When InSbSe₃ (R3m, no. 160) (8 GPa) is calculated with PET-OMAD-S (machine-learned potential), the average volume per atom is 22 Å3/atom.
When CaNiO2 (R-3m) is calculated with MACE-MPA-0 (machine-learned potential), the polycrystalline shear modulus in the Voigt-Reuss-Hill approximation is 88.82 GPa, the Young's modulus (Voigt–Reuss–Hill average) is 221.6 GPa, the stiffness matrix element C11 is 270.0 GPa, the stiffness matrix element C12 is 104.2 GPa, the stiffness matrix element C13 is 71.26 GPa and the stiffness matrix element C33 is 282.5 GPa.
When Sr2InTaO6 (I4/m) is calculated with r2SCAN, the average electron effective mass is 0.62 mₑ.
We ran SevenNet-0 (machine-learned potential) on InBNP (P3m1) and found that its stiffness matrix element C44 is 22.91 GPa, its polycrystalline Poisson's ratio ν (Hill average) is 0.358, its polycrystalline P-wave velocity is 5.183 km/s, its speed of sound (shear waves, polycrystal) is 2.438 km/s and its θ_D^el is 338.6 K.